reaction Ru(C6H6)(tmm)* → Ru(tmm)* + C6H6* on Ru(0001) precovered with 10.1 H per nm², 1.59 nm² cell, tmm: trimethylenemethane; harmonic transition-state theory on RPBE//rev-vdW-DF2 (remark: the search may have missed a lower arrangement of the layer; any barrier to entering the layer is left out; DFT didn't follow the whole path; may be too fast, as any rise to the separated fragments isn't counted); log₁₀ of the reaction probability per gas-surface collision at 300 °C, without blocking by the layer -16.1
dissociation of adsorbed H2O into adsorbed OH and H on Cl-precovered Mo(321) (7.2 Cl atoms per nm²), in-plane cell area 1.11 nm²; harmonic transition-state theory on optB88-vdW//rev-vdW-DF2 (remark: the same calculation in rev-vdW-DF2 missed its lab check on clean surfaces' barriers; any barrier to entering the layer is left out); log₁₀ of the reaction probability per gas-surface collision at 300 °C, without blocking by the layer -0.1